DFT results

HSE06 run on C-type Lu₂Si₂O₇, +1.12% shear strain between [001] and [010] finished: average nearest-neighbor distance = 1.731 Å, shortest bond length from Si to its first coordination sphere = 1.623 Å, distance from silicon to the furthest atom in its first coordination sphere = 1.632 Å
r2SCAN run on orthorhombic InPd₂Sr [Pmma], +2% biaxial strain in the (001) plane, other dimensions held finished: average nearest-neighbor distance = 2.805 Å, shortest bond length from Pd to its first coordination sphere = 2.691 Å, distance from palladium to the furthest atom in its first coordination sphere = 3.502 Å
r2SCAN run on trigonal Al₂InNSb₂ [P3m1], on the lattice of InAl2NAs2 finished: average nearest-neighbor distance = 2.254 Å, mean bond length between the Sb site and its 4 nearest neighbours = 2.529 Å
r2SCAN run on monoclinic In₄PdNi₃Sr₄ [Pm], +2% biaxial strain in the (010) plane, other dimensions held finished: average nearest-neighbor distance = 2.889 Å, shortest bond length from In to its first coordination sphere = 2.716 Å, distance from indium to the furthest atom in its first coordination sphere = 2.976 Å
PBEsol run on monoclinic Ni₂Mn [P2₁/m], +3% uniaxial strain along [100], other dimensions held finished: average nearest-neighbor distance = 2.466 Å, shortest bond length from Ni to its first coordination sphere = 2.450 Å, distance from nickel to the furthest atom in its first coordination sphere = 2.555 Å
HSE06 run on Ca2ScRuO6 [C2/m], on the lattice of Sr2ScRuO6 finished: average nearest-neighbor distance = 2.066 Å, mean bond length between the Ca site and its 12 nearest neighbours = 2.836 Å
PBEsol run on tetragonal Ni₆TiSi [P4/mmm], on the lattice of VNi6Si finished: average nearest-neighbor distance = 2.436 Å, mean bond length between the Ti site and its 12 nearest neighbours = 2.489 Å
r2SCAN run on In2Al4N3Sb3 [Cm], on the lattice of In2Al4N3As3 finished: average nearest-neighbor distance = 2.141 Å, mean bond length between the Sb site and its 4 nearest neighbours = 2.669 Å
r2SCAN run on orthorhombic Cu₂TlCsBr₄ [I222], on the lattice of CsTlCu2Cl4 finished: average nearest-neighbor distance = 2.521 Å, d_avg (Br site to first-shell neighbours) = 2.253 Å
r2SCAN run on orthorhombic In₂Cu₅ [Cccm], on the lattice of Ag5In2 (remark: doubtful: a control may not isolate what it is meant to, or may not be quite as described) finished: average nearest-neighbor distance = 2.626 Å, d_avg (Cu site to first-shell neighbours) = 2.880 Å
r2SCAN run on Nb2BiN6 [C2/m], on the lattice of Nb2BiO6 finished: average nearest-neighbor distance = 2.033 Å, d_avg (N site to first-shell neighbours) = 2.056 Å
r2SCAN run on Cd3SnS3Te [Amm2], on the lattice of Pb3SnS3Te finished: average nearest-neighbor distance = 2.676 Å, mean bond length between the Cd site and its 6 nearest neighbours = 3.095 Å
r2SCAN run on TiGeSe [P4/nmm], +1% uniaxial strain along [100], other dimensions held finished: average nearest-neighbor distance = 2.666 Å, shortest bond length from Ti to its first coordination sphere = 2.718 Å, distance from titanium to the furthest atom in its first coordination sphere = 2.838 Å
r2SCAN run on cubic WCuPb₂O₆ [Fm3̄m], on the lattice of Pb2MnWO6 finished: average nearest-neighbor distance = 2.140 Å, mean bond length between the Cu site and its 6 nearest neighbours = 2.109 Å
PBEsol run on orthorhombic CrCa₃N₃ [Cmcm], on the lattice of Ca3TiN3 finished: average nearest-neighbor distance = 2.073 Å, mean bond length between the Cr site and its 3 nearest neighbours = 1.783 Å
r2SCAN run on tetragonal SnAg₂Ca₃ [P4/mmm], on the lattice of Ca3Ag2Ga finished: average nearest-neighbor distance = 3.163 Å, mean bond length between the Sn site and its 8 nearest neighbours = 3.258 Å
PBEsol run on tetragonal SnPd₄Sb [P4mm], on the lattice of Ag4SnSb finished: average nearest-neighbor distance = 2.772 Å, d_avg (Pd site to first-shell neighbours) = 2.960 Å
r2SCAN run on tetragonal Mn₃CrMo₄ [P4/mmm], on the lattice of V4CrMn3 finished: average nearest-neighbor distance = 2.479 Å, mean bond length between the Mo site and its 8 nearest neighbours = 2.482 Å
r2SCAN+rVV10 run on orthorhombic SnSe [Pnma], +1.5% uniaxial strain along [001], other dimensions held finished: average nearest-neighbor distance = 2.760 Å, shortest bond length from Se to its first coordination sphere = 2.760 Å, distance from selenium to the furthest atom in its first coordination sphere = 2.774 Å
r2SCAN run on InAl4AsSb4 [Imm2], on the lattice of GaAl4AsSb4 finished: average nearest-neighbor distance = 2.576 Å, mean bond length between the In site and its 4 nearest neighbours = 2.711 Å
HSE06 run on monoclinic Na₂Se₅ [C2/m], +2.25% shear strain between [001] and [010] finished: average nearest-neighbor distance = 2.587 Å, shortest bond length from Na to its first coordination sphere = 3.015 Å, distance from sodium to the furthest atom in its first coordination sphere = 3.664 Å
r2SCAN run on trigonal InAlCo₂ [P3̄m1], on the lattice of Rh2AlIn finished: average nearest-neighbor distance = 2.550 Å, mean bond length between the Co site and its 14 nearest neighbours = 2.868 Å
PBEsol run on HfO₂, ultrathin sheet (remark: doubtful) finished: average nearest-neighbor distance = 2.085 Å, mean bond length between the Hf site and its 6 nearest neighbours = 2.085 Å
PBEsol run on tetragonal CuCoTi₄ [P4/mmm], +1% biaxial strain in the (110) plane, other dimensions held finished: average nearest-neighbor distance = 2.620 Å, shortest bond length from Co to its first coordination sphere = 2.552 Å, distance from cobalt to the furthest atom in its first coordination sphere = 2.569 Å
HSE06 run on Cs4ZnCdSb2H2 [Pm], +1% uniaxial strain along [001], other dimensions held finished: average nearest-neighbor distance = 2.605 Å, shortest bond length from Cd to its first coordination sphere = 1.870 Å, distance from cadmium to the furthest atom in its first coordination sphere = 1.870 Å
r2SCAN run on tetragonal Rh₄Cr [I4/m], -3% biaxial strain in the (001) plane, other dimensions held finished: average nearest-neighbor distance = 2.584 Å, shortest bond length from Cr to its first coordination sphere = 2.584 Å, distance from chromium to the furthest atom in its first coordination sphere = 2.653 Å
PBEsol run on trigonal In₃Au₃Ag₃Cu [P3m1], on the lattice of CuNi3Au3In3 finished: average nearest-neighbor distance = 2.549 Å, mean bond length between the Ag site and its 11 nearest neighbours = 2.734 Å
PBEsol run on tetragonal Cu₂PdFe [I4̄m2], spins 120° spiral finished: average nearest-neighbor distance = 2.585 Å
PBEsol run on tetragonal PbFeCa₂O₆ [I4/m], on the lattice of Sr2FePbO6 finished: average nearest-neighbor distance = 2.042 Å, mean bond length between the Ca site and its 8 nearest neighbours = 2.639 Å
HSE06 run on orthorhombic HfPbO₃ [Ima2], +4.5% shear strain between [001] and [010] finished: average nearest-neighbor distance = 2.112 Å, shortest bond length from O to its first coordination sphere = 2.013 Å, distance from oxygen to the furthest atom in its first coordination sphere = 2.501 Å
r2SCAN run on tetragonal RuLaSr₂O₆ [P4/mmm], on the lattice of Sr2ScRuO6 finished: average nearest-neighbor distance = 2.088 Å, mean bond length between the La site and its 6 nearest neighbours = 2.052 Å
r2SCAN run on Pb4Zn4Se7Te [P3m1], on the lattice of Cd4Zn4Se7Te finished: average nearest-neighbor distance = 2.556 Å, mean bond length between the Pb site and its 4 nearest neighbours = 2.819 Å